Crystal; Symmetry; System; Theory; Remark; Result
methyl-functionalized amorphous SiO2 (model of SiOCH) with 2.8 Si-CH3/nm² and 1.4 OH/nm²; -; "reaction O-[C10H23Si]* + Ru(EtCp)2 → O-Ru(EtCp)* + [C10H23Si]EtCp (Ru(EtCp)2 = bis(ethylcyclopentadienyl)ruthenium) at a full inhibitor layer of (dimethylamino)dimethyl(octyl)silane (bound by SiMe2(nOct)(NMe2) + H* → SiC10H23* + C2H7N; 0.7 per nm²), lateral cell area 1.45 nm², under 10 Pa of gas"; transition-state theory on optB88-vdW//r2SCAN+rVV10; "not checked against measurements; a higher saddle may lie on the way; from a constrained structure, not a true saddle; one patch of a glass that a learned potential made; the slab may have a lower form; with estimated vibrations"; "log10 of the net rate per site in s⁻¹ at 150 °C, for this reaction in the absence of competing ones -39.2; log10 of the net rate per site in s⁻¹ at 250 °C, for this reaction in the absence of competing ones -30.8; log10 of the net rate per site in s⁻¹ at 350 °C, for this reaction in the absence of competing ones -25.1"
amorphous InGaZnO4 with a low mass density of 5.53 g cm⁻³; -; In atom (bonded to 5 O at 2.01 to 2.22 Å), no defects, quench #4; HSE06 on r2SCAN geometries; "such values missed their lab check, which had only other elements; a learned potential made the glass; the sign means little, as η is near 1"; quadrupole coupling constant C_Q of ¹¹⁵In -284 MHz
reaction Ru(CH2CHCHCH2)(PhEt)* → Ru(CH2CHCHCH2)* + PhEt* on Ru(10-11); -; PhEt: ethylbenzene; harmonic transition-state theory on optB88-vdW//rev-vdW-DF2; "the same calculation in rev-vdW-DF2 missed its lab check on barriers; the barrier may be too low, as DFT didn't follow the whole path; the barrier may be far too high, as the path may not begin at the reactant's lowest pose"; "log10 of the forward rate coefficient in s⁻¹ at 200 °C 7.6; log10 of the forward rate coefficient in s⁻¹ at 300 °C 8.5; log10 of the forward rate coefficient in s⁻¹ at 400 °C 9.1; log₁₀(k_−1/s⁻¹), reverse step, per site with θ = 1 for each reacting adsorbate, T = 300 °C 5.4; log10 of the reaction probability per incident gas molecule at 300 °C 0.0"
SiCl4 on fluorinated m-HfO2(001) (7.6 bridging F/nm²); -; coverage 0.95 per nm², reacted: split into SiCl3 (on Hf and O) and Cl (on Hf), 1 Si-Cl bond opened; RPBE-D3//r2SCAN+rVV10; "not checked against measurements; one of several forms of this termination; the surface is metastable, as it has a lower form; other products may be lower"; reactive adsorption energy from the gas (negative if exothermic) -1.02 eV
cubic Si; Fd-3m; (110)[001] shear loading, all other σ_ij = 0; r2SCAN meta-GGA; -; "length of the most stretched Si–Si bond at 0% shear strain 2.356 angstrom; length of the most stretched Si–Si bond at 1.4% shear strain 2.363 angstrom; length of the most stretched Si–Si bond at 3.5% shear strain 2.376 angstrom; length of the most stretched Si–Si bond at 7% shear strain 2.399 angstrom; length of the most stretched Si–Si bond at 10.5% shear strain 2.423 angstrom; length of the most stretched Si–Si bond at 14% shear strain 2.449 angstrom"